Calculated properties

At the r2SCAN-D4//PBE0-D3(BJ) level, the gas-phase reaction Hf(vinyl)Cl3 → HfHCl3 + C2H2 (remark: not checked against measurements) shows a reaction enthalpy ΔHr at T = 298 K of 207.5 kJ mol⁻¹.